La4Ni2Zn2BC [I4/mmm] by MACE-MPA-0 (machine-learned potential) → volume per atom 21.6 Å3/atom
Ni3In2Se2 shandite by r2SCAN → volume per atom 17.1 Å3/atom
Cd4LaY [F-43m] by r²SCAN+SOC → volume per atom 25.0 Å3/atom
LaCu4Ag2 [I4/mmm] by PET-OMAD-S (machine-learned potential) → volume per atom 16.2 Å3/atom
FrAu3S2 [C2/m] by r2SCAN → volume per atom 30.9 Å3/atom
HfMnAuRh [F-43m] by OFR2 → volume per atom 16.4 Å3/atom
MgScZr2C [P4/mmm] by SCAN → volume per atom 19.3 Å3/atom
Ti3Ta2NbFe3Ru3 [Cmm2] by r2SCAN → volume per atom 14.5 Å3/atom